r2SCAN+U predicts that NaCr(SO₄)₂ (P3̄) has a me* in the ab plane of 30 mₑ.
r2SCAN+rVV10 predicts that Sr2US4 (Pbam) has an effective mass of electrons along the crystallographic c axis of 2.2 mₑ, an electron effective mass me* along the b direction of 3.7 mₑ and an electron mass parallel to the a-axis of 4.8 mₑ.
r2SCAN+rVV10 predicts that C₉H₁₂LiNO₃ (P1̄) has an electron mass 18° off the ab-plane normal of 1.9 mₑ, a conduction-band effective mass at 13° from the a axis of 3.6 mₑ and an electron effective mass at 16° from the b axis of 14 mₑ.
r²SCAN predicts that NaTlCaO3 (P21/m) has an electron mass in a direction 5° away from the perpendicular to the b–c plane of 0.30 mₑ, an electron effective mass me* along the b direction of 0.33 mₑ and a conduction-band effective mass at 5° from the c axis of 0.40 mₑ.
r²SCAN gives Na₃AgHf₂Se₆ (C2/m) an electron effective mass me* along the b direction of 0.64 mₑ, an electron effective mass at 18° from [101] of 0.68 mₑ and an electron effective mass at 14° from [101̄] of 1.6 mₑ.
r2SCAN+rVV10 predicts that Tl2SmTbS4 (P2/m) has an electron mass parallel to the a-axis of 0.67 mₑ, an electron effective mass me* along the b direction of 0.84 mₑ and a me* (⊥ ab) of 5.1 mₑ.
r²SCAN gives Ag₂FeGeS₄ (I4̄2m) a me* in the ab plane of 3.9 mₑ and an effective mass of electrons along the crystallographic c axis of 4.0 mₑ.
r²SCAN predicts that GdTbO2Se (P3m1) has a me* in the ab plane of 0.86 mₑ and an effective mass of electrons along the crystallographic c axis of 0.94 mₑ.
r2SCAN+rVV10 predicts that C₁₂H₁₂CdN₁₀O₂ (P2₁/c) has a conduction-band effective mass at 7° from the c axis of 3.8 mₑ, an electron effective mass me* along the b direction of 4.7 mₑ and an electron mass in a direction 7° away from the perpendicular to the b–c plane of 19 mₑ.
r2SCAN+rVV10 gives ordered K₀.₅Na₀.₅I (R3̄m) a me* in the ab plane of 0.32 mₑ and an effective mass of electrons along the crystallographic c axis of 0.31 mₑ.
r²SCAN predicts that CeHgSbO (P4/nmm) has a me* in the ab plane of 0.36 mₑ and an effective mass of electrons along the crystallographic c axis of 6.4 mₑ.
r2SCAN+rVV10 gives BaInP (P3m1) a me* in the ab plane of 0.82 mₑ and an effective mass of electrons along the crystallographic c axis of 0.70 mₑ.
r2SCAN+rVV10 gives Cs2CN2 (Immm) an electron mass parallel to the a-axis of 0.48 mₑ, an electron effective mass me* along the b direction of 0.66 mₑ and an effective mass of electrons along the crystallographic c axis of 0.69 mₑ.
r²SCAN gives NaIn(CO₃)₂ (R3̄) a me* in the ab plane of 0.65 mₑ and an effective mass of electrons along the crystallographic c axis of 31 mₑ.
r2SCAN+rVV10 gives RbZnInAs2 (C2/m) an electron effective mass me* along the b direction of 0.13 mₑ, an electron mass in a direction 10° away from the perpendicular to the b–c plane of 0.28 mₑ and a conduction-band effective mass at 10° from the c axis of 0.57 mₑ.
r²SCAN predicts that Na₂HTeSO₅F₃ (P2₁/c) has an electron effective mass me* along the b direction of 1.1 mₑ and an effective mass of electrons along the crystallographic c axis of 2.6 mₑ.
r2SCAN+rVV10 predicts that CsCeScS₅ (Cmcm) has an electron mass parallel to the a-axis of 7.0 mₑ.
r2SCAN+U predicts that CdMoO2(PO4) (P21/c) has an electron mass parallel to the a-axis of 18 mₑ and an electron effective mass me* along the b direction of 50 mₑ.
r2SCAN+rVV10 gives Y(NH₃)₅(BH₄)₃ (P6₃) a me* in the ab plane of 10 mₑ and an effective mass of electrons along the crystallographic c axis of 4.0 mₑ.
r²SCAN gives SrHf₇O₁₅ (P1̄) a conduction-band effective mass at 6° from the a axis of 12 mₑ and an electron effective mass at 26° from [011] of 40 mₑ.
r2SCAN+rVV10 gives MoO₂(TeO₃) (P2₁/c) a conduction-band effective mass along the [101] axis of 1.7 mₑ, an electron effective mass at 11° from [101̄] of 3.1 mₑ and an electron effective mass me* along the b direction of 9.1 mₑ.
r2SCAN+rVV10 gives Na₄PbGe₂Se₆ (C2) an electron effective mass me* along the b direction of 0.31 mₑ, a conduction-band effective mass at 5° from the a axis of 0.33 mₑ and an electron mass 5° off the ab-plane normal of 1.0 mₑ.
r2SCAN+rVV10 gives Cs₂SrZn₂S₄ (C2/m) an electron effective mass me* along the b direction of 0.26 mₑ, a conduction-band effective mass at 17° from the a axis of 0.38 mₑ and an electron mass 17° off the ab-plane normal of 0.40 mₑ.
r2SCAN+rVV10 predicts that C₁₀H₁₉NO (P2₁) has an electron effective mass me* along the b direction of 1.5 mₑ, a conduction-band effective mass at 6° from the a axis of 2.0 mₑ and an electron mass 6° off the ab-plane normal of 8.5 mₑ.